DFT results

Formula, Symmetry, Theory, Result
tetragonal intermetallic Ca4AgAu3, I4/mmm, r2SCAN meta-GGA, real permittivity ε′ at 633 nm -3.2; dielectric loss factor ε″ at 633 nm wavelength 7.3
orthorhombic TlPbPS4, Pnma, r2SCAN+rVV10, electron effective mass 0.54 mₑ
monoclinic aluminum tin selenide (Al2Sn2Se5), C2/m, r2SCAN+SOC, SOC-induced valence-band spin splitting 0.00 meV; k-linear spin-splitting coefficient of the valence band 0.00 eV Å; energy separation of the spin-split conduction bands 0.00 meV; CB spin-splitting coefficient α 0.00 eV Å
gamma-Cu2V2O7, -, r2SCAN meta-GGA, m_e* (13° from a*) 5.2 mₑ; effective electron mass along a direction 8° from [010] 25 mₑ